Calculated properties

DFT-LDA run on trigonal Te in P3121, (0001) surface, 5.9 Å film finished: IP = 5.72 eV; vs experiment: Te (P3121): ionisation energy 4.9 eV (photoemission threshold)
GGA-PBE run on BiS2Sb3Se2Te2, atomically thin sheet finished: IP = 5.77 eV
RPBE run on germanium (001), 17.3-Å-thick slab passivated with hydrogen finished: IP = 4.44 eV
GGA-PBEsol run on rhombohedral MgO2Zn (11-20) in R-3m, 4.5 Å thin film finished: IP = 4.46 eV